Calculated properties

RPBE//r2SCAN+rVV10 predicts that the etch step H(g) → H (on the site's neighbour N), with none of the surface's bonds parted (the first reaction of H• near the Si-N back bond (to *NH) of (*N)2(*NH)SiF) on amorphous Si3N4 terminated with 4.3 F atoms and 4.3 NH groups per nm² (near the site: one N that starts bonded to H at 1.01, Si at 1.69 and Si at 1.71 Å, 1.16 nm² cell) (remark: r2SCAN+rVV10 missed its lab check on barriers; another bond may react more easily; its edge-sharing tetrahedra may be unusually reactive; one patch of a glass that a learned potential made; one site of one small amorphous model; semilocal DFT tends to lower or remove radicals' barriers; the surface is metastable, as it has a lower form) has a barrier height ΔE‡ above the adsorbed pre-reaction complex of 0.60 eV, a saddle-point energy relative to the separated-reactant asymptote of 0.73 eV, a reverse activation energy of 1.33 eV and an overall activation barrier ΔE‡ (largest uphill difference between any state and a subsequent one) of 0.73 eV.

HSE06 hybrid DFT gives a P–P defect pair (P_Si–P_Si) in zircon (ZrSiO4) (charge +1, spin 1/2, about Cs symmetry, nucleus: O with 1 P at 1.52 Å and 2 Zr at 2.27 to 2.34 Å, 2.27 Å from the atom with the most spin) (remark: this charge is never the stable one) a ¹⁷O A_iso of 7.12 MHz, an anisotropic ¹⁷O hyperfine coupling constant b (A∥ = a + 2b) of -0.89 MHz, an e²qQ/h for ¹⁷O of -5.30 MHz, a quadrupolar asymmetry parameter ηQ of 0.38, a net spin within the atom's Voronoi cell of 0.038 electrons and a local s-channel spin population (PAW-sphere projection) of -0.001 electrons.

HSE06 hybrid DFT gives Ta on Hf's site in HfO2 (Pca21) (charge -1, spin 1, about C1 symmetry, nucleus: O with 2 Hf at 2.01 to 2.07 Å and 1 Ta at 2.18 Å, 2.18 Å from the atom with the most spin) (remark: the electron may be partly the host's own) a ¹⁷O A_iso of 0.94 MHz, an anisotropic ¹⁷O hyperfine coupling constant b (A∥ = a + 2b) of 1.44 MHz, an e²qQ/h for ¹⁷O of 1.94 MHz, a quadrupolar asymmetry parameter ηQ of 0.36, a net spin within the atom's Voronoi cell of 0.070 electrons and a l = 1 component of the spin population in the atom's PAW sphere of 0.006 electrons.

optB88-vdW on rev-vdW-DF2 geometries predicts that an ordered monolayer of the alkyne C20H38 (R-C≡CH → RCC* + ½ H2, R = octadecyl) on pristine Ta(110) (Γ = 3.72 molecules nm⁻², 2/cell) (remark: this kind of calculation missed its lab check; such changes were mostly too negative; noisy by about 0.05 eV) has a Φ_coated − Φ_uncoated of -0.96 eV.